| Crystal | Symmetry | Theory | Nearest-neighbour bond length d(U–O) [Å] | Nearest-neighbour bond length d(Pu–O) [Å] | Nearest-neighbour bond length d(Rb–O) [Å] |
|---|---|---|---|---|---|
| RbUPuO₆ | C2/m, No. 12 | r2SCAN+U | 2.02 | 2.09 | 3.10 |